Calculated properties

WC run on SnSi5 in #11 finished: calculated band gap = 0.2 eV